First-principles data

DFT (LDA) run on orthorhombic Mo2N (No. 59), neutral molybdenum monovacancy (14-fold site), 24-atom cell finished: N(E) within ~0.4 eV of EF = 0.532 states/eV per atom
r2SCAN+rVV10 run on tetragonal Nb4CoAs (No. 124) finished: N(E) within ~0.4 eV of EF = 0.737 states/eV per atom
AM05 run on tetragonal Ti2CrGa2 (No. 127) finished: N(E) within ~0.4 eV of EF = 0.888 states/eV per atom, electron spin polarization in an energy window around EF = -32.17 %, max. atomic spin moment ms = 2.081 Bohr magnetons
optPBE-vdW run on orthorhombic HfRhAl (No. 62) finished: N(E) within ~0.4 eV of EF = 0.504 states/eV per atom
DFT-PBEsol run on triclinic Fe10CoNi (No. 2) (remark: doubtful: it relaxed to a cell whose proportions differ from the given one's by over 8%) finished: N(E) within ~0.4 eV of EF = 0.915 states/eV per atom, electron spin polarization in an energy window around EF = -8.24 %, Hill shear modulus = 90.15 GPa, modulus of elasticity (Hill average) = 232.7 GPa, maximum zone-centre phonon frequency ω_max of the modelled cell = 319.9 cm^-1, max. atomic spin moment ms = 2.508 Bohr magnetons
r2SCAN+SOC run on triclinic Ga6Al2N5As3 (No. 1), neutral nitrogen monovacancy (site 1 of 5), 32-atom cell finished: N(E) within ~0.4 eV of EF = 0.106 states/eV per atom
DFT-PBEsol run on tetragonal CaLa2SnN (No. 123) finished: N(E) within ~0.4 eV of EF = 0.478 states/eV per atom
DFT-PBEsol run on PtAuPdCu3 (I4/mmm) finished: N(E) within ~0.4 eV of EF = 0.517 states/eV per atom, formation energy referenced to the P4/mmm phases of Pt2PdCu3 and Au2PdCu3 = -8.326 meV atom⁻¹
DFT-PBEsol run on orthorhombic CrMnSb2O8 (No. 65), neutral chromium on the antimony site, 24-atom cell (remark: not the ground state; doubtful: the moment doesn't fit the electron count, so bands are partly filled on this k-mesh) finished: N(E) within ~0.4 eV of EF = 0.302 states/eV per atom, electron spin polarization in an energy window around EF = 67.86 %, net spin magnetization integrated over the cell = 14.76 Bohr magnetons, max. atomic spin moment ms = 2.922 Bohr magnetons
r2SCAN+rVV10 run on ScTiMn4 (F-43m), neutral Sc-on-Ti antisite, 24-atom cell (remark: doubtful) finished: N(E) within ~0.4 eV of EF = 0.943 states/eV per atom, electron spin polarization in an energy window around EF = 17.34 %, net spin magnetization integrated over the cell = 13.07 Bohr magnetons, max. atomic spin moment ms = 1.323 Bohr magnetons
SOGGA run on trigonal La3RhPt2In3 (No. 157) finished: N(E) within ~0.4 eV of EF = 0.716 states/eV per atom
rVV10 run on monoclinic TaSn3S8 (No. 12), chlorine substituting for sulfur (site 3 of 4), 1 in 24 finished: N(E) within ~0.4 eV of EF = 0.216 states/eV per atom
MS-PBEl run on TaMoN (P4/nmm), Co substituting for Mo, 1 in 8 finished: N(E) within ~0.4 eV of EF = 0.326 states/eV per atom, electron spin polarization in an energy window around EF = 6.24 %, net spin magnetization integrated over the cell = 1.976 Bohr magnetons, max. atomic spin moment ms = 1.620 Bohr magnetons
r2SCAN+SOC run on tetragonal Hf3Ge2 (No. 127), ruthenium substituting for germanium, 1 in 12 finished: N(E) within ~0.4 eV of EF = 0.627 states/eV per atom
hybrid DFT (HSE06) run on Ti6PtAu (Pm-3), neutral Au vacancy, 32-atom cell finished: N(E) within ~0.4 eV of EF = 0.694 states/eV per atom
r2SCAN+D3(BJ)-ATM run on orthorhombic Ca2Pt2Ge (No. 43), neutral germanium on the platinum site, 30-atom cell finished: N(E) within ~0.4 eV of EF = 0.357 states/eV per atom
r2SCAN+D3(BJ) run on monoclinic PtNb2S4Se2 (No. 12) finished: N(E) within ~0.4 eV of EF = 0.155 states/eV per atom, Hill shear modulus = 26.56 GPa, modulus of elasticity (Hill average) = 66.89 GPa, Poisson's ratio (Hill) = 0.259
r2SCAN+SOC run on trigonal AuCu5Sn4Bi2 (No. 156), antimony substituting for bismuth (next to 6 Cu), 1 in 6 finished: N(E) within ~0.4 eV of EF = 0.383 states/eV per atom
r2SCAN+D3(BJ)-ATM run on CaMg6Zn6 (P6/mmm) finished: N(E) within ~0.4 eV of EF = 0.281 states/eV per atom
hybrid DFT (HSE06) run on cubic HfPtNiZn (No. 216), neutral zinc on the platinum site, 32-atom cell finished: N(E) within ~0.4 eV of EF = 0.429 states/eV per atom
hybrid DFT (HSE06) run on tetragonal RhPd4Zn5 (No. 123), gallium substituting for zinc (site 1 of 3), 1 in 20 finished: N(E) within ~0.4 eV of EF = 0.214 states/eV per atom
r2SCAN+D3(BJ)+SOC run on tetragonal Ba4Sc3O10 (No. 139), lanthanum substituting for barium (12-fold site), 1 in 8 finished: N(E) within ~0.4 eV of EF = 0.899 states/eV per atom
hybrid DFT (HSE06) run on orthorhombic Mg5Pt6Ni (No. 71), neutral boron interstitial, 36-atom cell finished: N(E) within ~0.4 eV of EF = 0.262 states/eV per atom
DFT-PBEsol run on cubic BaSrMgIn (No. 216), silver substituting for magnesium, 1 in 8 finished: N(E) within ~0.4 eV of EF = 0.778 states/eV per atom
DFT (LDA) run on cubic TiFe3C (No. 221) finished: N(E) within ~0.4 eV of EF = 0.697 states/eV per atom
DFT (LDA) run on tetragonal La5Pd2Au (No. 140), neutral gold on the lanthanum site (14-fold site), 32-atom cell finished: N(E) within ~0.4 eV of EF = 1.164 states/eV per atom
MGGAC run on tetragonal BaMg4Ge2Si (No. 123), neutral germanium monovacancy, 32-atom cell finished: N(E) within ~0.4 eV of EF = 0.085 states/eV per atom
optPBE-vdW run on tetragonal Ta4AlGe (No. 124), niobium substituting for tantalum, 1 in 16 finished: N(E) within ~0.4 eV of EF = 0.623 states/eV per atom
OFR2 run on tetragonal PtIn6 (No. 123) finished: N(E) within ~0.4 eV of EF = 0.471 states/eV per atom
DFT (r2SCAN) run on trigonal Zr6CoSe2 (No. 157), neutral zirconium monovacancy (11-fold site), 27-atom cell finished: N(E) within ~0.4 eV of EF = 0.731 states/eV per atom
DFT-PBEsol run on monoclinic Ba2CaLa3Ge3Sn3 (No. 5) finished: N(E) within ~0.4 eV of EF = 0.716 states/eV per atom, formation energy referenced to the Amm2 phases of CaLaGeSn and BaLaGeSn = 12.15 meV atom⁻¹
r2SCAN+D3(BJ) run on triclinic Y6As2PTe3 (No. 2) finished: N(E) within ~0.4 eV of EF = 0.335 states/eV per atom